NbTi2Si2C5 (space group P3m1) by PBEsol+DMFT => largest screened d-shell local moment in the paramagnetic phase 0.129 μ_B, largest unscreened (instantaneous) d-shell local moment 1.625 μ_B, QP mass enhancement 1.071
Mg2ZnGeO4 (space group C2/m) by DD-RSH-CAM => calculated VBM–CBM gap 3.7 eV
CsCl-type RuGa, +1.5% biaxial strain in the (001) plane, other dimensions held by PET-OMAD-S (machine-learned potential) => strain-induced change in total energy 8.206 meV atom⁻¹, average of the two in-plane principal stresses (tension taken as positive) 6.322 GPa
Ta2Co (space group I4/mcm), -1.6% uniaxial strain along [001] by DFT-r2SCAN => average transverse strain 0.437 %
C5H5Cl3Zr (space group P21/m), at 1.5 GPa by AM05 => calculated minimum vertical band gap 3.469 eV
tin antimonide (space group Pmna) by DFT-HSE06 => N(E) within ~0.4 eV of EF 0.419 states/eV per atom
V6CrRu (space group Cmmm), at 10 GPa by DFT-r2SCAN => average volume per atom 12 Å^3/atom
CO2 (space group Fm-3m) by DFT-HSE06 => N(E) within ~0.2 eV of EF 0.429 states/eV per atom, average electron speed at the Fermi level 4.536 10⁵ m/s